[rev-vdW-DF2] *Ru(C2H5) → *Ru(C2H4) + *H over Ru(10-15) (remark: this method puts whole depositions too far uphill): surface reaction energy ΔE, each adsorbate in its own cell = -0.39 eV
[optB88-vdW//r2SCAN+rVV10] bare Mo(110), reaction [CH3S]* + MoO2Cl2 → Cl* + [CH3S]MoO2Cl at a full inhibitor layer of methanethiol (bound by MeSH → CH3S* + ½ H2; 7.8 per nm²), 1.54 nm² cell (remark: not checked against measurements): reaction energy before product desorption, relative to the separated reactants = -0.64 eV, ΔEr for non-interacting reactants going to non-interacting products = 0.42 eV
[HSE06-D3(BJ)//r2SCAN+rVV10] a-SiO2 slab with 4.1 surface OH per nm², reaction O-H* + Ru(EtCp)(dmpd) → O-Ru(EtCp)* + Hdmpd (Ru(EtCp)(dmpd) = (2,4-dimethylpentadienyl)(ethylcyclopentadienyl)ruthenium) at a full inhibitor layer of acetic acid (bound by AcOH + OH* → C2H3O2* + H2O; 3.4 per nm²), slab cell with a surface area of 1.45 nm² (remark: not checked against measurements; one patch of a glass that a learned potential made; the slab has a lower form): reaction energy before product desorption, relative to the separated reactants = 0.93 eV, ΔEr for non-interacting reactants going to non-interacting products = 1.49 eV